Simulation summary

Ag5Au3PdSn3 (space group P3m1), Cu substituting for Pd, 1/4 substitution by DFT-r2SCAN → lattice constant a 3.113 Å, lattice constant c 27.48 Å, mean distance from the doped site to its 12 nearest neighbours 2.921 Å, change in volume per atom -0.329 %
CaAg2Se2 (space group P-3m1), Zn substituting for Ag, 1 in 12 by DFT-r2SCAN → lattice constant a 4.335 Å, lattice constant c 7.156 Å, mean distance from the doped site to its 7 nearest neighbours 2.806 Å, change in volume per atom 0.451 %